Simulation summary

[r²SCAN] tetragonal intermetallic NiAu₄Zn₅ (space group P4/mmm, No. 123): plasma frequency = 7.92 eV, rms Fermi velocity = 11.2 ×10⁵ m/s, resistivity times mean free path = 8.98 ×10⁻¹⁶ Ω m², lowest plasma frequency = 7.16 eV, highest plasma frequency = 8.27 eV, resistivity times mean free path along best axis = 8.24 ×10⁻¹⁶ Ω m²
[r²SCAN] tetragonal intermetallic TiTaRh₆ (space group P4/mmm, No. 123): plasma frequency = 5.84 eV, rms Fermi velocity = 5.81 ×10⁵ m/s, resistivity times mean free path = 8.90 ×10⁻¹⁶ Ω m², lowest plasma frequency = 5.79 eV, highest plasma frequency = 5.86 eV, resistivity times mean free path along best axis = 8.88 ×10⁻¹⁶ Ω m²
[r²SCAN] hexagonal calcium platinum phosphide CaPtP (space group P-6m2, No. 187): plasma frequency = 5.57 eV, rms Fermi velocity = 7.67 ×10⁵ m/s, resistivity times mean free path = 13.5 ×10⁻¹⁶ Ω m², lowest plasma frequency = 2.33 eV, highest plasma frequency = 6.62 eV, resistivity times mean free path along best axis = 10.2 ×10⁻¹⁶ Ω m²
[r²SCAN] orthorhombic V₃AsN (space group Cmcm, No. 63): plasma frequency = 3.02 eV, rms Fermi velocity = 2.68 ×10⁵ m/s, resistivity times mean free path = 15.0 ×10⁻¹⁶ Ω m², lowest plasma frequency = 2.83 eV, highest plasma frequency = 3.15 eV, resistivity times mean free path along best axis = 13.9 ×10⁻¹⁶ Ω m²
[r²SCAN] orthorhombic magnesium manganese aluminum sulfide MgMnAlS₄ (space group Imma, No. 74): plasma frequency = 1.54 eV, rms Fermi velocity = 2.81 ×10⁵ m/s, resistivity times mean free path = 62.7 ×10⁻¹⁶ Ω m², lowest plasma frequency = 1.31 eV, highest plasma frequency = 1.80 eV, resistivity times mean free path along best axis = 50.6 ×10⁻¹⁶ Ω m²
[r²SCAN] cubic intermetallic HfZrRhCu (space group F-43m, No. 216): plasma frequency = 4.80 eV, rms Fermi velocity = 4.29 ×10⁵ m/s, resistivity times mean free path = 9.54 ×10⁻¹⁶ Ω m²
[r²SCAN] tetragonal intermetallic Mn₂FeZn (space group P4mm, No. 99): plasma frequency = 3.21 eV, rms Fermi velocity = 3.39 ×10⁵ m/s, resistivity times mean free path = 18.9 ×10⁻¹⁶ Ω m², lowest plasma frequency = 2.38 eV, highest plasma frequency = 3.56 eV, resistivity times mean free path along best axis = 14.9 ×10⁻¹⁶ Ω m²
[r²SCAN+rVV10] orthorhombic francium gallium phosphide FrGaP (space group Immm, No. 71): plasma frequency = 1.07 eV, rms Fermi velocity = 2.26 ×10⁵ m/s, resistivity times mean free path = 105 ×10⁻¹⁶ Ω m², lowest plasma frequency = 0.21 eV, highest plasma frequency = 1.47 eV, resistivity times mean free path along best axis = 61.5 ×10⁻¹⁶ Ω m²
[r²SCAN] monoclinic lanthanum magnesium silicide La₅Mg₈Si₈ (space group C2/m, No. 12): plasma frequency = 1.39 eV, rms Fermi velocity = 2.54 ×10⁵ m/s, resistivity times mean free path = 72.5 ×10⁻¹⁶ Ω m², lowest plasma frequency = 0.91 eV, highest plasma frequency = 1.96 eV, resistivity times mean free path along best axis = 41.6 ×10⁻¹⁶ Ω m²
[r²SCAN] Mg4Au3Sn (space group R-3m): plasma frequency = 7.64 eV, rms Fermi velocity = 12.5 ×10⁵ m/s, resistivity times mean free path = 11.0 ×10⁻¹⁶ Ω m², lowest plasma frequency = 7.47 eV, highest plasma frequency = 7.96 eV, resistivity times mean free path along best axis = 10.3 ×10⁻¹⁶ Ω m²
[r²SCAN] monoclinic rhodium bismuth antimonide RhBiSb (space group P2₁/c, No. 14): plasma frequency = 1.34 eV, rms Fermi velocity = 3.49 ×10⁵ m/s, resistivity times mean free path = 103 ×10⁻¹⁶ Ω m², lowest plasma frequency = 1.13 eV, highest plasma frequency = 1.47 eV, resistivity times mean free path along best axis = 92.4 ×10⁻¹⁶ Ω m²
[r²SCAN] HfZr5In6 (space group Immm): plasma frequency = 4.64 eV, rms Fermi velocity = 5.70 ×10⁵ m/s, resistivity times mean free path = 13.5 ×10⁻¹⁶ Ω m², lowest plasma frequency = 3.97 eV, highest plasma frequency = 5.06 eV, resistivity times mean free path along best axis = 11.5 ×10⁻¹⁶ Ω m²
[r²SCAN] monoclinic intermetallic La₃RhPt (space group P2₁/m, No. 11): plasma frequency = 2.54 eV, rms Fermi velocity = 3.10 ×10⁵ m/s, resistivity times mean free path = 25.0 ×10⁻¹⁶ Ω m², lowest plasma frequency = 2.04 eV, highest plasma frequency = 2.87 eV, resistivity times mean free path along best axis = 19.1 ×10⁻¹⁶ Ω m²
[r²SCAN] orthorhombic intermetallic ZrRuZn₂ (space group Pmmn, No. 59): plasma frequency = 4.01 eV, rms Fermi velocity = 4.17 ×10⁵ m/s, resistivity times mean free path = 13.9 ×10⁻¹⁶ Ω m², lowest plasma frequency = 3.51 eV, highest plasma frequency = 4.64 eV, resistivity times mean free path along best axis = 10.7 ×10⁻¹⁶ Ω m²
[r²SCAN+rVV10] tetragonal lanthanum scandium arsenide LaScAs (space group P4/nmm, No. 129): plasma frequency = 2.21 eV, rms Fermi velocity = 3.24 ×10⁵ m/s, resistivity times mean free path = 36.2 ×10⁻¹⁶ Ω m², lowest plasma frequency = 1.96 eV, highest plasma frequency = 2.32 eV, resistivity times mean free path along best axis = 33.2 ×10⁻¹⁶ Ω m²
[r²SCAN+rVV10] MgBi2 (space group Cmcm): plasma frequency = 5.82 eV, rms Fermi velocity = 8.48 ×10⁵ m/s, resistivity times mean free path = 13.9 ×10⁻¹⁶ Ω m², lowest plasma frequency = 3.59 eV, highest plasma frequency = 7.26 eV, resistivity times mean free path along best axis = 9.45 ×10⁻¹⁶ Ω m²
[r²SCAN+rVV10] orthorhombic intermetallic BaAuBi₂ (space group Cmcm, No. 63): plasma frequency = 4.39 eV, rms Fermi velocity = 7.93 ×10⁵ m/s, resistivity times mean free path = 21.7 ×10⁻¹⁶ Ω m², lowest plasma frequency = 1.80 eV, highest plasma frequency = 5.94 eV, resistivity times mean free path along best axis = 12.8 ×10⁻¹⁶ Ω m²
[r²SCAN+rVV10] monoclinic NpSbSe₄ (space group C2/m, No. 12): plasma frequency = 2.06 eV, rms Fermi velocity = 3.11 ×10⁵ m/s, resistivity times mean free path = 40.6 ×10⁻¹⁶ Ω m², lowest plasma frequency = 1.00 eV, highest plasma frequency = 2.43 eV, resistivity times mean free path along best axis = 30.4 ×10⁻¹⁶ Ω m²
[r²SCAN] tetragonal intermetallic Y₃Pt₁₂Sn (space group P4/mmm, No. 123): plasma frequency = 3.42 eV, rms Fermi velocity = 3.52 ×10⁵ m/s, resistivity times mean free path = 16.7 ×10⁻¹⁶ Ω m², lowest plasma frequency = 2.72 eV, highest plasma frequency = 3.72 eV, resistivity times mean free path along best axis = 14.6 ×10⁻¹⁶ Ω m²
[r²SCAN] monoclinic La₅Ge₅Si₂ (space group C2/m, No. 12): plasma frequency = 2.74 eV, rms Fermi velocity = 4.06 ×10⁵ m/s, resistivity times mean free path = 28.6 ×10⁻¹⁶ Ω m², lowest plasma frequency = 1.98 eV, highest plasma frequency = 3.15 eV, resistivity times mean free path along best axis = 23.3 ×10⁻¹⁶ Ω m²
[r²SCAN+rVV10] tetragonal intermetallic BaIn₆Bi₂ (space group P4/mmm, No. 123): plasma frequency = 4.81 eV, rms Fermi velocity = 7.70 ×10⁵ m/s, resistivity times mean free path = 18.2 ×10⁻¹⁶ Ω m², lowest plasma frequency = 4.80 eV, highest plasma frequency = 4.83 eV, resistivity times mean free path along best axis = 17.4 ×10⁻¹⁶ Ω m²
[r²SCAN] Nb3Rh3Pd2 (space group Immm): plasma frequency = 4.66 eV, rms Fermi velocity = 4.29 ×10⁵ m/s, resistivity times mean free path = 10.6 ×10⁻¹⁶ Ω m², lowest plasma frequency = 3.11 eV, highest plasma frequency = 5.31 eV, resistivity times mean free path along best axis = 8.45 ×10⁻¹⁶ Ω m²
[r²SCAN] orthorhombic intermetallic Mg₂Rh₃Sn (space group Cmmm, No. 65): plasma frequency = 4.58 eV, rms Fermi velocity = 6.88 ×10⁵ m/s, resistivity times mean free path = 17.9 ×10⁻¹⁶ Ω m², lowest plasma frequency = 4.49 eV, highest plasma frequency = 4.70 eV, resistivity times mean free path along best axis = 16.5 ×10⁻¹⁶ Ω m²
[r²SCAN] cubic intermetallic V₆CrRu (space group Pm-3, No. 200): plasma frequency = 2.51 eV, rms Fermi velocity = 1.97 ×10⁵ m/s, resistivity times mean free path = 17.1 ×10⁻¹⁶ Ω m²
[r²SCAN] tetragonal TiMnCo₂Ir₂Ga₂ (space group P-4m2, No. 115): plasma frequency = 2.58 eV, rms Fermi velocity = 3.97 ×10⁵ m/s, resistivity times mean free path = 30.5 ×10⁻¹⁶ Ω m², lowest plasma frequency = 2.03 eV, highest plasma frequency = 2.81 eV, resistivity times mean free path along best axis = 26.3 ×10⁻¹⁶ Ω m²
[r²SCAN] Hf3Ni4As4 (space group Pm): plasma frequency = 1.02 eV, rms Fermi velocity = 2.24 ×10⁵ m/s, resistivity times mean free path = 114 ×10⁻¹⁶ Ω m², lowest plasma frequency = 0.74 eV, highest plasma frequency = 1.23 eV, resistivity times mean free path along best axis = 76.4 ×10⁻¹⁶ Ω m²
[r²SCAN] orthorhombic intermetallic LaCu₁₀In (space group Pmmm, No. 47): plasma frequency = 4.69 eV, rms Fermi velocity = 5.58 ×10⁵ m/s, resistivity times mean free path = 13.8 ×10⁻¹⁶ Ω m², lowest plasma frequency = 4.28 eV, highest plasma frequency = 5.41 eV, resistivity times mean free path along best axis = 10.9 ×10⁻¹⁶ Ω m²
[r²SCAN] tetragonal intermetallic NbRu₂Pd (space group P4/mmm, No. 123): plasma frequency = 6.23 eV, rms Fermi velocity = 5.62 ×10⁵ m/s, resistivity times mean free path = 7.83 ×10⁻¹⁶ Ω m², lowest plasma frequency = 5.82 eV, highest plasma frequency = 6.43 eV, resistivity times mean free path along best axis = 7.33 ×10⁻¹⁶ Ω m²
[r²SCAN+rVV10] monoclinic SnTeSe₄ (space group P2/m, No. 10): plasma frequency = 0.44 eV, rms Fermi velocity = 2.27 ×10⁵ m/s, resistivity times mean free path = 632 ×10⁻¹⁶ Ω m², lowest plasma frequency = 0.37 eV, highest plasma frequency = 0.52 eV, resistivity times mean free path along best axis = 469 ×10⁻¹⁶ Ω m²
[r²SCAN] tetragonal intermetallic Ti₂VPd₉ (space group P4/mmm, No. 123): plasma frequency = 2.82 eV, rms Fermi velocity = 4.09 ×10⁵ m/s, resistivity times mean free path = 31.0 ×10⁻¹⁶ Ω m², lowest plasma frequency = 2.15 eV, highest plasma frequency = 3.10 eV, resistivity times mean free path along best axis = 24.5 ×10⁻¹⁶ Ω m²
[r²SCAN] orthorhombic intermetallic Sr₂Pt₅Cu₅ (space group Pmmm, No. 47): plasma frequency = 3.92 eV, rms Fermi velocity = 5.66 ×10⁵ m/s, resistivity times mean free path = 19.1 ×10⁻¹⁶ Ω m², lowest plasma frequency = 3.62 eV, highest plasma frequency = 4.38 eV, resistivity times mean free path along best axis = 17.2 ×10⁻¹⁶ Ω m²
[r²SCAN] tetragonal intermetallic SrAu₂Sn₂ (space group I4/mmm, No. 139): plasma frequency = 6.03 eV, rms Fermi velocity = 9.46 ×10⁵ m/s, resistivity times mean free path = 13.2 ×10⁻¹⁶ Ω m², lowest plasma frequency = 4.60 eV, highest plasma frequency = 6.63 eV, resistivity times mean free path along best axis = 11.1 ×10⁻¹⁶ Ω m²